formula, symmetry, lab value, functional, result
scheelite HfGeO₄, -, "a = 4.849 Å (scheelite, X-ray diffraction)", PBEsol, lattice constant a 4.843 Å; lattice constant c 10.44 Å
Cd2Mg5Zn3Te10, Pm, -, GLLB-SC, hole mass (harmonic mean over directions) 0.404 m_e